Computed values

O vacancy decorated with 2 H atoms in the interfacial region of Al<sub>2</sub>O<sub>3</sub> on Ge(001), 0.4 Å into the amorphous Al2O3 from interface 1, the upper (001) face of Ge against Al2O3 by r2SCAN (remark: one site in one model; the passivant doesn't stay bonded at the defect; not checked against measurements) -> binding energy (positive if bound) relative to 2 separate atoms of interstitial H 5.8 Å into the amorphous Al2O3 (Fermi level at the VBM of Ge) -0.62 eV, binding energy (positive if bound) relative to 2 separate atoms of interstitial H 5.8 Å into the amorphous Al2O3 (Fermi level at mid-gap of Ge) -0.35 eV, binding energy (positive if bound) relative to 2 separate atoms of interstitial H 5.8 Å into the amorphous Al2O3 (Fermi level at the CBM of Ge) -0.09 eV